Relaxed structures from a DFT study of a Si dangling bond (backed by two Ge and one O) near the interface of HfO2/SiO2 on Si0.75Ge0.25(001) strained to Si

They can include metastable forms and reference structures, such as a clean host or a free molecule. Learned potentials proposed many of the starting structures, and made any amorphous part.

A reaction's end (Ge22H6Hf33O130SSi100), relaxed in r2SCAN:
292
Lattice="10.8885 0 0 0 10.8885 0 1.0626 -0.3853 38.1647" pbc="T T T"
O 2.848 2.746 0.091
Si 4.046 3.854 0.229
O 8.297 8.133 0.15
Si 9.473 9.259 0.21
Si 1.593 1.736 0.33
Si 2.046 7.096 0.271
Si 7.197 6.972 0.421
Si 4.107 9.389 0.446
Si 7.506 1.794 0.5
Si 9.145 3.562 0.501
Si 0.267 8.144 1.494
Si 8.513 0.039 1.648
Ge 2.796 0.055 1.604
Si 5.675 2.764 1.617
Si 3.071 5.512 1.632
Ge 8.306 5.38 1.744
Ge 5.606 8.13 1.729
Ge 0.07 2.741 1.775
Si 4.296 1.373 2.962
Ge 1.561 4.209 2.997
Si 9.823 6.784 2.959
Si 1.5 9.511 3.011
Ge 7.036 9.607 3.008
Si 6.915 4.08 3.146
Si 9.765 1.282 3.187
Si 4.324 6.762 3.16
Si 5.614 0.034 4.395
Ge 2.933 2.738 4.372
Si 8.345 2.703 4.439
Si 0.204 5.499 4.441
Ge 8.423 8.149 4.367
Si 2.906 8.185 4.395
Si 5.652 5.441 4.548
Si 0.245 10.836 4.5
Si 1.588 1.364 5.816
Si 6.976 1.36 5.773
Si 4.257 4.086 5.818
Si 9.734 4.088 5.788
Si 1.561 6.84 5.776
Si 7.046 6.82 5.834
Si 4.284 9.538 5.785
Si 9.74 9.509 5.807
Si 2.964 0.035 7.179
Ge 8.351 -0.006 7.159
Si 0.208 2.726 7.172
Ge 5.612 2.701 7.17
Ge 2.904 5.472 7.182
Si 8.411 5.463 7.184
Ge 11.07 8.136 7.195
Si 5.659 8.184 7.178
Si 9.736 1.363 8.54
Si 4.29 1.357 8.607
Si 1.54 4.095 8.566
Ge 6.999 4.112 8.556
Si 4.316 6.812 8.56
Si 9.721 6.788 8.617
Si 7.004 9.526 8.58
Ge 1.571 9.56 8.559
Si 11.035 -0.006 9.925
Si 2.945 2.783 9.917
Si 5.687 0.016 9.953
Ge 8.357 2.692 9.964
Si 11.092 5.437 9.967
Si 5.631 5.46 9.959
Ge 2.963 8.168 9.971
Si 8.358 8.174 9.959
Si 1.55 1.387 11.149
Si 9.698 4.103 11.302
Si 1.56 6.798 11.34
Si 6.982 6.82 11.305
Si 4.37 9.552 11.307
Si 6.999 1.334 11.411
Si 4.307 4.104 11.371
Si 9.693 9.535 11.367
Ge 2.954 0.097 12.526
Ge 11.052 2.648 12.561
Si 2.973 5.524 12.717
Ge 8.33 5.465 12.71
Si 11.093 8.171 12.695
Si 8.333 -0.034 12.813
Si 5.657 2.721 12.777
Ge 5.678 8.18 12.765
Ge 1.559 4.062 13.899
Si 1.641 9.586 13.892
Si 4.284 1.321 14.094
Si 9.764 1.308 14.081
Si 9.74 6.839 14.092
Si 6.979 4.092 14.177
Si 4.231 6.901 14.2
Ge 7.029 9.514 14.365
Si 2.636 2.493 15.245
Si 10.916 5.202 15.248
Si 0.54 0.166 15.316
Si 8.707 2.959 15.335
Si 3.251 8.758 15.37
Si 5.048 10.406 15.419
Si 5.832 5.748 15.461
Si 8.247 7.823 15.638
O 1.565 1.365 15.758
O 9.814 4.091 15.814
O 7.058 6.738 15.901
H 0.798 5.812 16.352
O 3.063 3.298 16.588
O 8.169 2.182 16.67
O 11.179 10.233 16.72
H 5.287 -0.05 16.827
O 2.465 8.634 16.839
O 5.102 5.404 16.879
O 8.894 8.067 17.132
Si 1.266 9.349 17.694
O 6.471 3.549 18.049
Si 2.589 3.369 18.133
Si 7.852 2.709 18.168
O 1.063 3.962 18.242
O 10.025 5.895 18.164
Si 5.307 4.646 18.284
Si 9.779 7.484 18.371
O 11.211 8.235 18.394
O 2.683 1.888 18.747
O 9.221 3.454 18.663
O 3.822 4.209 18.805
Si 10.497 4.477 18.816
O 1.953 10.253 18.847
O 7.435 1.493 19.123
O 5.942 5.573 19.451
Si 2.059 0.747 19.689
O 8.992 7.724 19.797
O 0.558 1.273 20.046
O 6.661 10.062 20.137
Si 7.524 0.538 20.41
O 10.723 4.729 20.386
O 9.121 0.253 20.592
O 2.92 0.56 21.038
Si 6.38 5.183 20.965
Si 10.382 1.028 21.212
O 7.824 4.524 21.234
Si 9.187 7.984 21.389
Hf 5.991 8.793 21.469
O 5.276 4.149 21.592
O 6.377 6.655 21.669
O 10.358 8.949 21.74
O 7.068 1.205 21.8
O 3.242 5.748 21.816
Hf 9.707 4.457 21.991
O 4.139 8.221 22.035
O 10.021 2.411 22.057
O 9.314 6.574 22.243
O 7.848 8.567 22.216
O 2.842 3.132 22.32
Si 3.879 4.355 22.346
O 1.54 7.688 22.302
O 11.037 0.275 22.491
Si 3.003 7.175 22.522
O 5.381 10.271 22.728
Hf 3.138 1.025 22.948
O 11.283 4.809 23.303
Hf 0.683 9.225 23.278
O 2.574 9.944 23.445
Hf 7.572 6.631 23.494
Hf 6.568 0.844 23.688
O 4.894 1.953 23.735
O 1.579 1.806 23.891
O 3.83 4.591 24.004
O 6.461 5.001 23.973
Hf 10.424 1.533 24.113
O 8.85 4.857 24.108
O 8.397 1.977 24.159
O 3.337 7.197 24.197
O 5.87 7.609 24.196
Hf 1.834 3.821 24.33
Hf 4.428 9.185 24.277
O 11.451 7.818 24.811
Hf 10.419 6.023 24.893
O 8.72 7.445 24.948
O 10.618 10.591 24.88
O 6.21 10.141 25.041
Hf 5.028 5.914 25.137
O 3.706 0.331 25.203
Hf 7.491 3.599 25.167
O 10.987 3.068 25.411
O 1.37 5.472 25.623
O 6.57 1.664 25.698
Hf 4.531 2.194 25.871
O 2.706 3.004 26.055
O 5.575 4.003 26.082
Hf 2.148 7.309 26.161
O 3.703 8.767 26.177
O 6.689 6.262 26.478
O 3.753 6.017 26.662
O 8.588 9.756 26.678
O 9.777 5.984 26.766
Hf 6.806 -0.255 26.906
Hf 8.285 7.576 26.942
Hf 10.508 10.414 26.934
O 1.441 0.768 26.992
O 1.266 9.112 27.013
Hf 3.006 10.467 27.049
O 7.98 3.75 27.06
O 9.905 1.446 27.172
Hf 0.929 2.709 27.314
O 4.675 0.884 27.5
O 6.466 8.81 27.701
Hf 6.495 4.912 28.05
O 1.94 6.899 28.218
O 9.959 7.931 28.176
O 7.251 1.123 28.339
O 10.372 3.905 28.356
Hf 8.86 2.486 28.519
O 2.224 3.793 28.472
O 4.892 3.664 28.609
Hf 3.371 5.467 28.649
O 8.011 6.16 28.708
Hf 9.946 5.846 28.91
O 5.217 6.391 29.009
O 2.768 9.7 29.007
O 10.604 10.328 29.009
Hf 0.821 8.503 29.12
Hf 5.581 1.866 29.353
O 0.909 1.865 29.475
Hf 5.761 8.338 29.544
O 7.282 3.454 29.557
O 5.393 10.485 29.805
O 3.709 1.5 30.041
O 11.079 6.923 30.259
O 9.261 1.863 30.417
Hf 2.339 2.966 30.355
O 2.906 5.1 30.534
O 7.421 8.268 30.459
Hf 10.885 0.492 30.714
Hf 3.58 10.359 30.663
O 9.515 4.658 30.897
O 0.907 9.372 31.014
O 4.422 8.489 31.072
O 5.839 2.464 31.394
Hf 7.917 3.22 31.54
O 1.9 0.909 31.733
O 1.041 3.701 31.792
Si 7.753 8.386 32.035
Si 10.562 4.509 32.11
O 3.493 3.376 32.221
O 7.046 4.873 32.246
O 9.208 7.824 32.302
Hf 11.204 7.872 32.29
O 9.911 0.102 32.443
O 2.377 7.209 32.391
O 7.505 9.921 32.482
Hf 2.503 5.198 32.608
Si 4.808 2.573 32.66
O 7.809 1.687 32.785
O 11.218 5.815 32.78
O 6.554 7.535 32.806
O 3.075 9.829 32.777
O 4.221 1.084 33.017
Si 8.435 0.238 33.069
Si 2.686 0.473 33.114
O 4.714 5.969 33.119
Hf 4.062 7.986 33.133
O 9.757 3.584 33.217
Si 6.365 5.928 33.223
O 5.418 3.286 33.996
O 11.176 8.687 34.103
O 1.89 0.784 34.449
O 2.379 5.123 34.577
O 8.257 0.059 34.702
O 7.14 5.849 34.662
H 6.531 9.785 34.691
Si 9.977 3.443 34.874
O 3.259 7.561 34.936
S 5.261 9.488 35.039
O 11.497 2.888 35.231
O 8.797 2.501 35.413
O 9.597 4.913 35.42
O 9.193 7.479 35.397
O 3.48 2.513 35.489
Si 5.102 2.785 35.529
Si 10.715 8.1 35.523
Si 1.941 1.95 35.584
Si 8.447 6.056 35.618
Si 2.343 6.386 35.584
Si 7.816 1.248 35.717
O 6.207 1.573 35.67
H 5.594 8.366 35.695
O 11.716 6.884 35.894
O 5.428 3.779 36.785
O 10.801 9.174 36.774
O 1.851 1.251 37.046
O 2.83 5.886 37.06
O 7.834 5.989 37.125
O 8.139 0.761 37.214
H 10.7 3.616 37.347
H 5.97 9.681 37.566
O 4.121 7.918 37.946

A reaction's end (Ge22H6Hf33O130SSi100), relaxed in r2SCAN:
292
Lattice="10.8885 0 0 0 10.8885 0 1.0626 -0.3853 38.1647" pbc="T T T"
O 2.857 2.734 0.077
O 8.245 8.16 0.127
Si 4.037 3.858 0.23
Si 3.989 9.238 0.184
Si 9.445 9.259 0.216
H 5.466 0.235 0.334
Si 1.592 1.734 0.311
Si 1.86 6.941 0.33
Si 7.194 6.952 0.398
Si 7.55 1.854 0.486
Si 9.182 3.601 0.495
H 5.88 10.656 0.744
Ge 2.821 0.003 1.466
Si 0.17 8.091 1.532
Si 8.499 0.054 1.64
Si 5.683 2.781 1.603
Ge 5.539 8.113 1.61
Si 3.022 5.456 1.663
Ge 0.074 2.726 1.773
Ge 8.298 5.385 1.751
Si 4.274 1.346 2.896
Si 1.505 9.494 2.938
Ge 6.983 9.579 2.948
Ge 1.535 4.169 3.032
Si 9.766 6.77 3.009
Si 6.902 4.084 3.14
Si 4.292 6.772 3.115
Si 9.754 1.278 3.182
Si 5.586 0.019 4.352
Ge 2.922 2.69 4.356
Si 8.328 2.698 4.43
Ge 8.359 8.146 4.365
Si 2.883 8.183 4.365
Si 0.179 5.481 4.454
Si 5.624 5.453 4.517
Si 0.251 10.817 4.456
Si 6.953 1.342 5.741
Si 1.571 1.337 5.805
Si 4.24 4.074 5.782
Si 9.711 4.074 5.793
Si 1.547 6.835 5.76
Si 7.006 6.812 5.835
Si 4.262 9.531 5.761
Si 9.723 9.504 5.769
Ge 8.338 -0.013 7.132
Ge 5.596 2.692 7.144
Si 2.947 0.018 7.169
Si 11.08 2.708 7.161
Ge 2.889 5.457 7.159
Si 8.384 5.455 7.177
Ge 11.045 8.128 7.171
Si 5.628 8.18 7.17
Si 9.716 1.351 8.528
Si 1.524 4.084 8.549
Ge 6.977 4.097 8.543
Si 4.293 6.799 8.547
Ge 1.548 9.546 8.544
Si 4.274 1.35 8.588
Si 9.701 6.781 8.602
Si 6.99 9.519 8.56
Si 5.673 0.01 9.935
Si 11.017 -0.017 9.913
Si 2.93 2.774 9.903
Si 5.612 5.45 9.947
Si 8.34 8.167 9.946
Ge 8.34 2.682 9.953
Si 11.076 5.428 9.951
Ge 2.94 8.154 9.959
Si 1.533 1.377 11.136
Si 9.683 4.095 11.29
Si 1.541 6.786 11.332
Si 6.965 6.81 11.292
Si 4.354 9.542 11.289
Si 6.983 1.325 11.4
Si 4.29 4.095 11.361
Si 9.676 9.526 11.356
Ge 2.939 0.088 12.512
Ge 11.039 2.641 12.552
Si 2.958 5.515 12.709
Ge 8.315 5.457 12.7
Si 11.077 8.163 12.686
Si 8.319 -0.041 12.804
Si 5.643 2.714 12.767
Ge 5.663 8.172 12.753
Ge 1.545 4.054 13.892
Si 1.627 9.578 13.882
Si 4.269 1.312 14.08
Si 9.75 1.301 14.074
Si 9.726 6.831 14.083
Si 6.965 4.083 14.17
Si 4.218 6.893 14.193
Ge 7.017 9.504 14.355
Si 2.625 2.486 15.239
Si 10.901 5.194 15.239
Si 0.529 0.159 15.309
Si 8.694 2.95 15.331
Si 3.24 8.752 15.361
Si 5.036 10.4 15.406
Si 5.822 5.741 15.456
Si 8.238 7.815 15.634
O 1.553 1.359 15.75
O 9.799 4.085 15.806
O 7.048 6.732 15.893
H 0.783 5.806 16.343
O 3.058 3.288 16.583
O 8.163 2.176 16.671
O 11.172 10.23 16.716
H 5.274 -0.056 16.813
O 2.458 8.635 16.833
O 5.098 5.398 16.877
O 8.886 8.057 17.129
Si 1.26 9.349 17.69
Si 2.587 3.364 18.129
O 6.471 3.546 18.05
Si 7.851 2.706 18.169
O 1.062 3.959 18.237
O 10.022 5.892 18.166
Si 5.306 4.643 18.283
Si 9.775 7.481 18.369
O 11.206 8.234 18.388
O 2.678 1.885 18.748
O 9.222 3.45 18.66
O 3.82 4.203 18.801
Si 10.497 4.474 18.815
O 1.946 10.251 18.846
O 7.436 1.495 19.131
O 5.94 5.57 19.452
Si 2.057 0.743 19.691
O 8.994 7.726 19.798
O 11.446 1.269 20.055
O 6.658 10.066 20.149
Si 7.523 0.542 20.42
O 10.726 4.722 20.385
O 9.119 0.253 20.603
O 2.919 0.559 21.041
Si 6.386 5.185 20.965
Si 10.381 1.027 21.221
O 7.831 4.527 21.233
Si 9.195 7.986 21.391
Hf 5.996 8.795 21.482
O 5.285 4.152 21.597
O 6.385 6.657 21.67
O 10.369 8.947 21.742
O 7.069 1.208 21.812
O 3.25 5.751 21.825
Hf 9.714 4.457 21.993
O 4.143 8.225 22.036
O 10.025 2.412 22.064
O 9.323 6.575 22.245
O 7.858 8.568 22.221
O 2.854 3.134 22.327
O 1.546 7.689 22.314
Si 3.889 4.359 22.353
O 11.033 0.273 22.502
Si 3.011 7.179 22.53
O 5.387 10.274 22.744
Hf 3.148 1.026 22.95
O 11.29 4.807 23.306
Hf 0.691 9.228 23.286
Hf 7.582 6.634 23.496
O 2.582 9.949 23.453
Hf 6.578 0.843 23.703
O 4.902 1.953 23.748
O 1.589 1.806 23.892
O 3.839 4.595 24.01
O 6.469 5.004 23.979
Hf 10.433 1.533 24.124
O 8.858 4.859 24.112
O 8.407 1.976 24.17
O 3.346 7.204 24.206
O 5.878 7.613 24.196
Hf 1.845 3.822 24.333
Hf 4.435 9.191 24.293
O 11.46 7.825 24.822
Hf 10.429 6.028 24.893
O 8.728 7.45 24.949
O 10.636 10.595 24.899
Hf 5.039 5.92 25.143
O 6.218 10.141 25.06
O 3.716 0.33 25.221
Hf 7.5 3.602 25.173
O 11.001 3.067 25.419
O 1.38 5.476 25.623
O 6.58 1.668 25.71
Hf 4.542 2.193 25.883
O 2.717 3.005 26.058
O 5.585 4.008 26.092
Hf 2.154 7.313 26.169
O 3.716 8.766 26.193
O 6.698 6.271 26.483
O 3.759 6.021 26.665
O 8.6 9.767 26.684
O 9.791 5.994 26.767
Hf 6.815 -0.252 26.927
Hf 8.297 7.585 26.946
O 1.459 0.769 27.013
O 1.284 9.117 27.03
Hf 10.521 10.412 26.952
O 7.996 3.757 27.064
Hf 3.022 10.467 27.07
O 9.927 1.446 27.194
Hf 0.944 2.71 27.318
O 4.694 0.884 27.515
O 6.496 8.812 27.733
Hf 6.511 4.916 28.054
O 1.939 6.896 28.226
O 9.978 7.948 28.174
O 7.269 1.129 28.355
O 10.394 3.912 28.355
Hf 8.879 2.495 28.532
O 2.247 3.791 28.474
O 4.907 3.665 28.62
Hf 3.383 5.473 28.648
O 8.028 6.173 28.705
Hf 9.962 5.857 28.906
O 5.226 6.389 29.01
O 2.786 9.702 29.031
O 10.627 10.332 29.037
Hf 0.841 8.511 29.138
Hf 5.6 1.874 29.367
O 0.938 1.866 29.502
O 7.304 3.47 29.56
Hf 5.766 8.327 29.571
O 5.41 10.477 29.826
O 3.734 1.498 30.06
O 11.072 6.945 30.273
O 9.29 1.888 30.427
Hf 2.37 2.971 30.352
O 2.909 5.123 30.534
O 7.39 8.209 30.537
Hf 10.91 0.495 30.74
Hf 3.607 10.348 30.693
O 9.542 4.681 30.873
O 0.941 9.366 31.046
O 4.42 8.473 31.09
O 5.858 2.503 31.397
Hf 7.935 3.253 31.546
O 1.954 0.856 31.761
O 1.063 3.696 31.791
Si 10.588 4.518 32.084
Si 7.719 8.404 32.108
O 3.511 3.389 32.22
O 7.063 4.932 32.218
Hf 11.176 7.88 32.305
O 9.89 0.093 32.429
O 2.405 7.229 32.443
O 9.184 7.848 32.365
O 7.471 9.951 32.489
Hf 2.526 5.198 32.606
Si 4.836 2.605 32.669
O 7.816 1.711 32.775
O 11.245 5.824 32.757
O 6.513 7.586 32.922
O 3.206 9.839 32.887
O 4.264 1.123 33.044
Si 8.419 0.254 33.074
O 4.72 5.953 33.117
Si 2.75 0.482 33.153
O 9.763 3.604 33.181
Si 6.372 5.937 33.245
Hf 4.052 7.964 33.191
O 5.438 3.33 34.003
O 11.194 8.716 34.107
O 1.915 0.798 34.461
O 2.393 5.147 34.568
O 8.287 0.104 34.703
O 7.185 5.812 34.654
Si 9.995 3.474 34.841
O 3.355 7.544 35.014
O 11.506 2.905 35.197
O 8.782 2.576 35.375
O 9.671 4.957 35.375
O 9.219 7.492 35.404
O 3.488 2.546 35.482
Si 5.112 2.819 35.534
Si 10.733 8.128 35.529
Si 1.951 1.981 35.576
Si 8.485 6.059 35.603
Si 2.372 6.376 35.614
Si 7.832 1.3 35.691
O 6.221 1.615 35.684
O 11.763 6.936 35.892
S 5.776 9.11 36.323
H 6.975 9.642 36.604
O 5.416 3.814 36.794
O 10.805 9.191 36.789
O 1.834 1.292 37.037
O 2.737 5.757 37.083
O 7.899 5.918 37.111
O 8.217 0.839 37.182
H 10.736 3.67 37.344
O 3.832 7.83 38.042

A reaction's end (Ge22H6Hf33O130SSi100), relaxed in r2SCAN:
292
Lattice="10.8885 0 0 0 10.8885 0 1.0626 -0.3853 38.1647" pbc="T T T"
O 2.856 2.735 0.077
O 8.269 8.152 0.13
Si 4.042 3.853 0.232
Si 3.978 9.271 0.206
Si 9.454 9.265 0.212
H 5.846 10.831 0.184
Si 1.583 1.745 0.315
Si 1.874 6.936 0.334
Si 7.191 6.971 0.401
Si 7.561 1.862 0.494
Si 9.183 3.616 0.5
H 5.522 0.149 0.826
Ge 2.806 0.02 1.482
Si 0.182 8.097 1.529
Si 8.507 0.058 1.641
Si 5.69 2.783 1.607
Ge 5.54 8.14 1.611
Si 3.032 5.452 1.668
Ge 0.073 2.74 1.779
Ge 8.291 5.398 1.753
Si 4.279 1.354 2.907
Si 1.508 9.493 2.947
Ge 6.992 9.587 2.946
Ge 1.542 4.173 3.038
Si 9.771 6.778 3.006
Si 6.906 4.088 3.146
Si 4.305 6.778 3.111
Si 9.761 1.279 3.183
Si 5.594 0.022 4.356
Ge 2.925 2.696 4.365
Si 8.335 2.7 4.431
Si 2.893 8.182 4.367
Ge 8.365 8.154 4.365
Si 0.183 5.488 4.454
Si 5.63 5.459 4.52
Si 0.256 10.82 4.462
Si 6.958 1.348 5.744
Si 1.576 1.338 5.811
Si 4.247 4.08 5.787
Si 9.716 4.077 5.793
Si 1.552 6.839 5.761
Si 7.014 6.817 5.836
Si 4.269 9.533 5.763
Si 9.728 9.507 5.773
Ge 8.342 -0.009 7.135
Ge 5.601 2.697 7.147
Si 2.954 0.019 7.173
Si 11.085 2.712 7.163
Ge 2.892 5.462 7.161
Si 8.39 5.458 7.178
Ge 11.051 8.133 7.173
Si 5.635 8.183 7.172
Si 9.721 1.355 8.53
Ge 6.983 4.102 8.546
Si 4.299 6.803 8.549
Ge 1.554 9.549 8.548
Si 4.28 1.353 8.59
Si 1.529 4.088 8.551
Si 9.707 6.784 8.604
Si 6.995 9.522 8.563
Si 5.678 0.013 9.938
Si 11.022 -0.014 9.915
Si 2.935 2.777 9.905
Si 5.617 5.453 9.948
Si 8.345 8.17 9.947
Ge 8.345 2.685 9.955
Si 11.081 5.431 9.953
Ge 2.945 8.157 9.961
Si 1.538 1.381 11.137
Si 9.688 4.098 11.291
Si 1.546 6.789 11.334
Si 6.97 6.814 11.293
Si 4.359 9.546 11.291
Si 6.988 1.328 11.402
Si 4.295 4.098 11.363
Si 9.681 9.529 11.358
Ge 2.944 0.091 12.514
Ge 11.043 2.644 12.553
Si 2.962 5.518 12.71
Ge 8.319 5.46 12.7
Si 11.082 8.165 12.688
Si 8.323 -0.039 12.805
Si 5.647 2.717 12.768
Ge 5.667 8.175 12.754
Ge 1.55 4.056 13.894
Si 1.631 9.581 13.883
Si 4.273 1.315 14.082
Si 9.755 1.304 14.075
Si 9.73 6.834 14.085
Si 6.97 4.087 14.17
Si 4.222 6.896 14.194
Ge 7.021 9.508 14.357
Si 2.629 2.488 15.24
Si 10.906 5.197 15.241
Si 0.533 0.162 15.309
Si 8.698 2.953 15.331
Si 3.244 8.754 15.362
Si 5.04 10.402 15.408
Si 5.826 5.744 15.457
Si 8.241 7.818 15.634
O 1.557 1.361 15.752
O 9.803 4.087 15.809
O 7.051 6.734 15.895
H 0.786 5.808 16.345
O 3.06 3.29 16.584
O 8.164 2.18 16.671
O 11.175 10.231 16.716
H 5.278 -0.053 16.816
O 2.461 8.636 16.834
O 5.101 5.398 16.877
O 8.889 8.06 17.13
Si 1.263 9.35 17.69
Si 2.589 3.366 18.13
O 6.47 3.546 18.054
Si 7.852 2.707 18.169
O 1.063 3.96 18.238
O 10.024 5.894 18.167
Si 5.307 4.644 18.284
Si 9.777 7.483 18.369
O 11.209 8.235 18.389
O 2.68 1.887 18.75
O 9.222 3.452 18.661
O 3.821 4.206 18.802
Si 10.498 4.475 18.815
O 1.949 10.252 18.846
O 7.439 1.494 19.129
O 5.941 5.572 19.452
Si 2.058 0.745 19.691
O 8.995 7.727 19.798
O 0.558 1.27 20.054
O 6.659 10.066 20.148
Si 7.524 0.542 20.419
O 10.727 4.723 20.385
O 9.12 0.252 20.604
O 2.92 0.56 21.041
Si 6.385 5.185 20.965
Si 10.382 1.027 21.22
O 7.83 4.528 21.234
Si 9.195 7.986 21.391
Hf 5.996 8.795 21.48
O 5.284 4.152 21.596
O 6.384 6.657 21.67
O 10.367 8.948 21.744
O 7.069 1.208 21.811
O 3.249 5.751 21.824
Hf 9.714 4.458 21.992
O 4.143 8.225 22.037
O 10.025 2.412 22.064
O 9.322 6.575 22.245
O 7.857 8.567 22.221
O 2.853 3.134 22.326
O 1.546 7.689 22.313
Si 3.888 4.359 22.352
O 11.036 0.274 22.501
Si 3.011 7.179 22.53
O 5.387 10.274 22.742
Hf 3.147 1.027 22.949
O 11.29 4.807 23.306
Hf 0.69 9.229 23.285
Hf 7.581 6.633 23.495
O 2.582 9.948 23.453
Hf 6.577 0.843 23.701
O 4.902 1.953 23.747
O 1.589 1.806 23.892
O 3.838 4.595 24.009
O 6.468 5.004 23.978
Hf 10.433 1.534 24.122
O 8.857 4.859 24.112
O 8.406 1.976 24.168
O 3.345 7.203 24.205
O 5.877 7.613 24.196
Hf 1.844 3.822 24.332
Hf 4.435 9.19 24.291
O 11.459 7.825 24.822
Hf 10.428 6.028 24.892
O 8.727 7.449 24.948
O 10.634 10.595 24.896
Hf 5.037 5.919 25.142
O 6.217 10.141 25.058
O 3.715 0.33 25.22
Hf 7.499 3.602 25.172
O 10.999 3.067 25.418
O 1.378 5.475 25.624
O 6.58 1.667 25.709
Hf 4.541 2.193 25.882
O 2.716 3.005 26.058
O 5.585 4.008 26.09
Hf 2.153 7.312 26.168
O 3.715 8.766 26.192
O 6.696 6.27 26.481
O 3.758 6.02 26.665
O 8.599 9.766 26.683
O 9.788 5.992 26.766
Hf 6.814 -0.252 26.925
Hf 8.295 7.584 26.945
Hf 10.52 10.412 26.949
O 1.456 0.768 27.008
O 1.282 9.115 27.029
O 7.995 3.756 27.062
Hf 3.02 10.467 27.067
O 9.925 1.446 27.192
Hf 0.942 2.709 27.317
O 4.692 0.883 27.514
O 6.495 8.811 27.73
Hf 6.509 4.915 28.051
O 1.94 6.896 28.227
O 9.975 7.946 28.174
O 7.267 1.128 28.354
O 10.392 3.911 28.354
Hf 8.877 2.494 28.531
O 2.245 3.79 28.474
O 4.905 3.663 28.615
Hf 3.38 5.471 28.648
O 8.024 6.172 28.704
Hf 9.958 5.854 28.905
O 5.224 6.387 29.009
O 2.781 9.707 29.029
O 10.624 10.33 29.033
Hf 0.837 8.509 29.136
Hf 5.599 1.875 29.366
O 0.936 1.865 29.497
O 7.3 3.469 29.559
Hf 5.763 8.325 29.566
O 5.408 10.476 29.826
O 3.732 1.498 30.057
O 11.068 6.941 30.271
O 9.289 1.888 30.425
Hf 2.367 2.968 30.352
O 2.911 5.115 30.535
O 7.381 8.202 30.541
Hf 10.907 0.493 30.735
Hf 3.605 10.35 30.689
O 9.537 4.678 30.873
O 0.933 9.362 31.044
O 4.41 8.469 31.08
O 5.852 2.507 31.396
Hf 7.932 3.25 31.546
O 1.95 0.855 31.757
O 1.058 3.694 31.79
Si 10.582 4.515 32.086
Si 7.711 8.405 32.11
O 3.504 3.38 32.227
O 7.072 4.932 32.23
Hf 11.165 7.876 32.302
O 9.887 0.087 32.42
O 2.393 7.22 32.434
O 9.174 7.843 32.369
O 7.466 9.951 32.488
Hf 2.518 5.189 32.607
Si 4.832 2.597 32.671
O 7.812 1.706 32.766
O 11.238 5.82 32.761
O 6.5 7.591 32.927
O 3.196 9.834 32.88
O 4.261 1.112 33.038
Si 8.42 0.251 33.072
O 4.716 5.946 33.105
Si 2.744 0.479 33.15
O 9.758 3.599 33.183
Si 6.366 5.939 33.243
Hf 4.038 7.959 33.17
O 5.441 3.312 34.007
O 11.196 8.716 34.101
O 1.91 0.796 34.458
O 2.394 5.135 34.569
O 8.305 0.1 34.697
O 7.166 5.837 34.666
Si 9.982 3.462 34.844
O 3.376 7.522 35.003
O 11.497 2.898 35.199
O 8.765 2.568 35.37
O 9.654 4.945 35.38
O 9.23 7.485 35.398
O 3.489 2.534 35.483
Si 5.115 2.798 35.538
Si 10.74 8.128 35.525
Si 1.946 1.978 35.576
Si 8.484 6.062 35.605
Si 2.38 6.369 35.611
Si 7.834 1.275 35.699
O 6.217 1.587 35.692
O 11.774 6.936 35.881
H 5.785 7.987 36.129
S 5.868 9.302 36.406
O 5.424 3.8 36.793
O 10.816 9.189 36.785
O 1.829 1.293 37.039
O 2.745 5.758 37.084
O 7.88 5.948 37.11
O 8.237 0.847 37.191
H 10.741 3.678 37.349
O 3.878 7.803 38.048
